DFT results

Q: What does phonons alone in r2SCAN, at 300 K give for In3Se2 (indium selenide) [R-3m]?
A: The electron MFP at 300 K (r²SCAN, incl. SOC correction if any) is 7.3 nm and the phonon-limited electrical resistivity at 300 K (r2SCAN, including any spin-orbit correction) is 42.52 μΩ·cm.

Task: estimate the r2SCAN+rVV10 result for Ba12CoHf10TaO36 [R3m].
Answer: total magnetic moment per atom 0.00 Bohr magnetons per atom